First-principles data

KTb(CO3)2 (space group No. 15)
functional: r2SCAN shifted to the HSE06 gap
remark: 4f levels left out
direct absorption edge (α = 1 μm⁻¹): 7.10 eV
calculated absorption edge offset above Eg: 0.89 eV
direct absorption edge (α = 10 μm⁻¹): 7.66 eV
α_dir(589 nm): 0.00 per μm
theoretical maximum power conversion efficiency of a 0.5 μm thick solar cell from direct absorption: 0.0 %

La2(SeO4)3 (space group No. 15)
functional: r2SCAN shifted to the HSE06 gap
direct absorption edge (α = 1 μm⁻¹): 6.55 eV
calculated absorption edge offset above Eg: 0.37 eV
direct absorption edge (α = 10 μm⁻¹): 7.01 eV
α_dir(589 nm): 0.00 per μm
theoretical maximum power conversion efficiency of a 0.5 μm thick solar cell from direct absorption: 0.0 %

cristobalite-type BAsO4 (space group No. 82)
functional: r2SCAN shifted to the HSE06 gap
direct absorption edge (α = 1 μm⁻¹): 7.30 eV
calculated absorption edge offset above Eg: 0.44 eV
direct absorption edge (α = 10 μm⁻¹): 7.60 eV
α_dir(589 nm): 0.00 per μm
theoretical maximum power conversion efficiency of a 0.5 μm thick solar cell from direct absorption: 0.0 %

AgPF6 (space group No. 148)
functional: r2SCAN shifted to the HSE06 gap
direct absorption edge (α = 1 μm⁻¹): 6.60 eV
calculated absorption edge offset above Eg: 0.93 eV
direct absorption edge (α = 10 μm⁻¹): 9.26 eV
α_dir(589 nm): 0.00 per μm
theoretical maximum power conversion efficiency of a 0.5 μm thick solar cell from direct absorption: 0.0 %

CuTaO3 (space group No. 148)
functional: r2SCAN shifted to the HSE06 gap
direct absorption edge (α = 1 μm⁻¹): 2.99 eV
calculated absorption edge offset above Eg: 0.01 eV
direct absorption edge (α = 10 μm⁻¹): 3.10 eV
α_dir(589 nm): 0.00 per μm
theoretical maximum power conversion efficiency of a 0.5 μm thick solar cell from direct absorption: 4.7 %

CsTlGa2Br8 (space group No. 148)
functional: r2SCAN+rVV10 shifted to the HSE06 gap
direct absorption edge (α = 1 μm⁻¹): 4.56 eV
calculated absorption edge offset above Eg: 0.18 eV
direct absorption edge (α = 10 μm⁻¹): 4.94 eV
α_dir(589 nm): 0.00 per μm
theoretical maximum power conversion efficiency of a 0.5 μm thick solar cell from direct absorption: 0.0 %

Ca2NpO5 (space group C2/c)
functional: r2SCAN shifted to the HSE06 gap
direct absorption edge (α = 1 μm⁻¹): 4.84 eV
calculated absorption edge offset above Eg: 1.01 eV
direct absorption edge (α = 10 μm⁻¹): 5.07 eV
α_dir(589 nm): 0.00 per μm
theoretical maximum power conversion efficiency of a 0.5 μm thick solar cell from direct absorption: 0.0 %

Bi3HfNbO9 (space group No. 4)
functional: r2SCAN shifted to the HSE06 gap
direct absorption edge (α = 1 μm⁻¹): 4.33 eV
calculated absorption edge offset above Eg: 0.20 eV
direct absorption edge (α = 10 μm⁻¹): 4.82 eV
α_dir(589 nm): 0.00 per μm
theoretical maximum power conversion efficiency of a 0.5 μm thick solar cell from direct absorption: 0.0 %

frolovite (Ca[B(OH)4]2)
functional: r2SCAN+rVV10 shifted to the HSE06 gap
direct absorption edge (α = 1 μm⁻¹): 8.23 eV
calculated absorption edge offset above Eg: 0.97 eV
direct absorption edge (α = 10 μm⁻¹): 8.92 eV
α_dir(589 nm): 0.00 per μm
theoretical maximum power conversion efficiency of a 0.5 μm thick solar cell from direct absorption: 0.0 %

C16H16ClNO2S2 (space group No. 7)
functional: r2SCAN+rVV10 shifted to the HSE06 gap
direct absorption edge (α = 1 μm⁻¹): 3.00 eV
calculated absorption edge offset above Eg: 0.06 eV
direct absorption edge (α = 10 μm⁻¹): 3.74 eV
α_dir(589 nm): 0.00 per μm
theoretical maximum power conversion efficiency of a 0.5 μm thick solar cell from direct absorption: 3.6 %

WMoO6 (space group No. 38)
functional: r2SCAN shifted to the HSE06 gap
direct absorption edge (α = 1 μm⁻¹): 3.74 eV
calculated absorption edge offset above Eg: 1.00 eV
direct absorption edge (α = 10 μm⁻¹): 3.87 eV
α_dir(589 nm): 0.00 per μm
theoretical maximum power conversion efficiency of a 0.5 μm thick solar cell from direct absorption: 0.9 %

C6H38B2MgN18 (space group No. 148)
functional: r2SCAN+rVV10 shifted to the HSE06 gap
direct absorption edge (α = 1 μm⁻¹): 6.52 eV
calculated absorption edge offset above Eg: 0.21 eV
direct absorption edge (α = 10 μm⁻¹): 6.65 eV
α_dir(589 nm): 0.00 per μm
theoretical maximum power conversion efficiency of a 0.5 μm thick solar cell from direct absorption: 0.0 %

Cs3Ce2BiTe6 (space group No. 12)
functional: r2SCAN+rVV10 shifted to the HSE06 gap
direct absorption edge (α = 1 μm⁻¹): 3.85 eV
calculated absorption edge offset above Eg: 1.16 eV
direct absorption edge (α = 10 μm⁻¹): 4.04 eV
α_dir(589 nm): 0.00 per μm
theoretical maximum power conversion efficiency of a 0.5 μm thick solar cell from direct absorption: 1.3 %

SrAg2F6 (space group Cmcm)
functional: r2SCAN shifted to the HSE06 gap
direct absorption edge (α = 1 μm⁻¹): 3.05 eV
calculated absorption edge offset above Eg: 0.10 eV
direct absorption edge (α = 10 μm⁻¹): 3.10 eV
α_dir(589 nm): 0.00 per μm
theoretical maximum power conversion efficiency of a 0.5 μm thick solar cell from direct absorption: 3.2 %

Ca3Mn3(AsO4)4 (space group No. 14)
functional: r2SCAN+U shifted to the HSE06 gap
direct absorption edge (α = 1 μm⁻¹): 5.04 eV
calculated absorption edge offset above Eg: 1.21 eV
direct absorption edge (α = 10 μm⁻¹): 5.96 eV
α_dir(589 nm): 0.00 per μm
theoretical maximum power conversion efficiency of a 0.5 μm thick solar cell from direct absorption: 0.0 %

Sr2CeZrO6 (space group P21/c)
functional: r2SCAN shifted to the HSE06 gap
direct absorption edge (α = 1 μm⁻¹): 4.62 eV
calculated absorption edge offset above Eg: 0.28 eV
direct absorption edge (α = 10 μm⁻¹): 4.69 eV
α_dir(589 nm): 0.00 per μm
theoretical maximum power conversion efficiency of a 0.5 μm thick solar cell from direct absorption: 0.0 %

K3Na2TiF9 (space group No. 164)
functional: r2SCAN shifted to the HSE06 gap
direct absorption edge (α = 1 μm⁻¹): 5.27 eV
calculated absorption edge offset above Eg: 0.64 eV
direct absorption edge (α = 10 μm⁻¹): 7.65 eV
α_dir(589 nm): 0.00 per μm
theoretical maximum power conversion efficiency of a 0.5 μm thick solar cell from direct absorption: 0.0 %

AgAlSiSe4 (space group I-4)
functional: r2SCAN+rVV10 shifted to the HSE06 gap
direct absorption edge (α = 1 μm⁻¹): 3.31 eV
calculated absorption edge offset above Eg: 0.36 eV
direct absorption edge (α = 10 μm⁻¹): 3.61 eV
α_dir(589 nm): 0.00 per μm
theoretical maximum power conversion efficiency of a 0.5 μm thick solar cell from direct absorption: 1.9 %

C14H20N2O3S (space group P-1)
functional: r2SCAN+rVV10 shifted to the HSE06 gap
direct absorption edge (α = 1 μm⁻¹): 4.10 eV
calculated absorption edge offset above Eg: 0.02 eV
direct absorption edge (α = 10 μm⁻¹): 5.03 eV
α_dir(589 nm): 0.00 per μm
theoretical maximum power conversion efficiency of a 0.5 μm thick solar cell from direct absorption: 0.0 %

YOF (space group No. 14)
functional: r2SCAN shifted to the HSE06 gap
direct absorption edge (α = 1 μm⁻¹): 6.85 eV
calculated absorption edge offset above Eg: 0.19 eV
direct absorption edge (α = 10 μm⁻¹): 7.30 eV
α_dir(589 nm): 0.00 per μm
theoretical maximum power conversion efficiency of a 0.5 μm thick solar cell from direct absorption: 0.0 %

Sr2(Se2O5)(SeO3) (space group No. 2)
functional: r2SCAN shifted to the HSE06 gap
direct absorption edge (α = 1 μm⁻¹): 5.01 eV
calculated absorption edge offset above Eg: 0.07 eV
direct absorption edge (α = 10 μm⁻¹): 5.07 eV
α_dir(589 nm): 0.00 per μm
theoretical maximum power conversion efficiency of a 0.5 μm thick solar cell from direct absorption: 0.0 %

MgN2Cl2 (space group No. 12)
functional: r2SCAN+rVV10 shifted to the HSE06 gap
direct absorption edge (α = 1 μm⁻¹): 7.33 eV
calculated absorption edge offset above Eg: 0.03 eV
direct absorption edge (α = 10 μm⁻¹): 7.55 eV
α_dir(589 nm): 0.00 per μm
theoretical maximum power conversion efficiency of a 0.5 μm thick solar cell from direct absorption: 0.0 %

FrZnCrF6 (space group Imma)
functional: r2SCAN+U shifted to the HSE06 gap
direct absorption edge (α = 1 μm⁻¹): 6.29 eV
calculated absorption edge offset above Eg: 0.88 eV
direct absorption edge (α = 10 μm⁻¹): 6.97 eV
α_dir(589 nm): 0.00 per μm
theoretical maximum power conversion efficiency of a 0.5 μm thick solar cell from direct absorption: 0.0 %

Tl2Sr3I8 (space group C2/m)
functional: r2SCAN shifted to the HSE06 gap+SOC
direct absorption edge (α = 1 μm⁻¹): 3.83 eV
calculated absorption edge offset above Eg: 0.04 eV
direct absorption edge (α = 10 μm⁻¹): 4.03 eV
α_dir(589 nm): 0.00 per μm
theoretical maximum power conversion efficiency of a 0.5 μm thick solar cell from direct absorption: 0.2 %

RbTbO2 (space group R-3m)
functional: r2SCAN shifted to the HSE06 gap
remark: 4f levels left out
direct absorption edge (α = 1 μm⁻¹): 5.21 eV
calculated absorption edge offset above Eg: 0.17 eV
direct absorption edge (α = 10 μm⁻¹): 5.50 eV
α_dir(589 nm): 0.00 per μm
theoretical maximum power conversion efficiency of a 0.5 μm thick solar cell from direct absorption: 0.0 %

CaMnTi8(PO4)12 (space group R-3)
functional: r2SCAN+U shifted to the HSE06 gap
direct absorption edge (α = 1 μm⁻¹): 4.26 eV
calculated absorption edge offset above Eg: 0.11 eV
direct absorption edge (α = 10 μm⁻¹): 4.55 eV
α_dir(589 nm): 0.00 per μm
theoretical maximum power conversion efficiency of a 0.5 μm thick solar cell from direct absorption: 0.0 %

Ta9O21(PO4) (space group No. 82)
functional: r2SCAN shifted to the HSE06 gap
direct absorption edge (α = 1 μm⁻¹): 4.79 eV
calculated absorption edge offset above Eg: 0.44 eV
direct absorption edge (α = 10 μm⁻¹): 5.26 eV
α_dir(589 nm): 0.00 per μm
theoretical maximum power conversion efficiency of a 0.5 μm thick solar cell from direct absorption: 0.0 %

Sr2GeS4 (space group Pnma)
functional: r2SCAN+rVV10 shifted to the HSE06 gap
direct absorption edge (α = 1 μm⁻¹): 4.03 eV
calculated absorption edge offset above Eg: 0.30 eV
direct absorption edge (α = 10 μm⁻¹): 4.24 eV
α_dir(589 nm): 0.00 per μm
theoretical maximum power conversion efficiency of a 0.5 μm thick solar cell from direct absorption: 0.1 %

Na2TlPuBr6 (space group No. 146)
functional: r2SCAN+rVV10 shifted to the HSE06 gap
direct absorption edge (α = 1 μm⁻¹): 4.58 eV
calculated absorption edge offset above Eg: 1.28 eV
direct absorption edge (α = 10 μm⁻¹): 5.74 eV
α_dir(589 nm): 0.00 per μm
theoretical maximum power conversion efficiency of a 0.5 μm thick solar cell from direct absorption: 0.5 %

AgPb4O4Cl (space group No. 85)
functional: r2SCAN+rVV10 shifted to the HSE06 gap
direct absorption edge (α = 1 μm⁻¹): 3.45 eV
calculated absorption edge offset above Eg: 0.43 eV
direct absorption edge (α = 10 μm⁻¹): 3.66 eV
α_dir(589 nm): 0.00 per μm
theoretical maximum power conversion efficiency of a 0.5 μm thick solar cell from direct absorption: 1.3 %

C7H20Cl3CoN4O5 (space group No. 7)
functional: r2SCAN+rVV10 shifted to the HSE06 gap
direct absorption edge (α = 1 μm⁻¹): 5.44 eV
calculated absorption edge offset above Eg: 0.96 eV
direct absorption edge (α = 10 μm⁻¹): 6.32 eV
α_dir(589 nm): 0.00 per μm
theoretical maximum power conversion efficiency of a 0.5 μm thick solar cell from direct absorption: 0.0 %

TlAc2PuO8 (space group P2/m)
functional: r2SCAN shifted to the HSE06 gap
direct absorption edge (α = 1 μm⁻¹): 3.06 eV
calculated absorption edge offset above Eg: 0.21 eV
direct absorption edge (α = 10 μm⁻¹): 3.33 eV
α_dir(589 nm): 0.00 per μm
theoretical maximum power conversion efficiency of a 0.5 μm thick solar cell from direct absorption: 3.9 %